Simulation summary

When NO adsorbed at aminated monoclinic HfO<sub>2</sub>(001) (bridging NH<sub>2</sub>: 3.8 nm⁻², bridging OH: 3.8 nm⁻²) (non-dissociative adsorption, θ = 0.95 nm⁻²) is calculated with RPBE-D3//r2SCAN+rVV10 (remark: not checked against measurements; the surface is metastable, as it has a lower form), the adsorption energy (negative if bound) is -0.26 eV.
We ran binary-encounter-Bethe (BEB) theory on G0W0 levels//ωB97X-D3(BJ) on gaseous SOBr (name: bromooxosulfur) (remark: not checked against measurements) and found that its electron energy at the peak of the ionization cross section is 72 eV.